When Cd3MnTe4 in Pmm2, orthorhombic is calculated with DFT (LDA), the mean electron mass is 0.11 m_e.
We ran DFT-PBEsol on InGaO3 in C2/m, monoclinic and found that its mean electron mass is 0.18 m_e.
When ScTaO4 in Cmmm, orthorhombic is calculated with WC (remark: doubtful), the mean electron mass is 0.86 m_e.
We ran DFT-PBEsol on GaPO4 in I-4, tetragonal and found that its mean electron mass is 0.56 m_e.
We ran PBE+D3(BJ) on NaLiB2F8 in Amm2, orthorhombic and found that its mean electron mass is 0.67 m_e.
When LaYAlGaO6 in R3, rhombohedral (+3% (0001) biaxial strain) is calculated with DFT-r2SCAN, the mean electron mass is 0.56 m_e.
When InSc2AlO6 in R3, rhombohedral (+0.5% (0001) biaxial strain) is calculated with DFT (LDA), the mean electron mass is 0.49 m_e.
We ran DFT-PBE on Ba2ScTaO6 in P4/mmm, tetragonal and found that its mean electron mass is 0.46 m_e.